First-principles data

indium zinc oxide (amorphous, 1 In per 2 Zn), 48 Zn atoms, quenched sample no. 5, free of defects | DFT-r2SCAN (remark: such values missed their lab check; a learned potential made the glass) | mean absolute ⁶⁷Zn quadrupolar coupling constant C_Q over all sites 19.3 MHz | ⟨abs(C_Q)⟩ of ⁶⁷Zn over the 42 sites with 4 Zn–O bonds each 19.6 MHz | ⟨abs(C_Q)⟩ of ⁶⁷Zn over the 6 sites with 5 Zn–O bonds each 17.9 MHz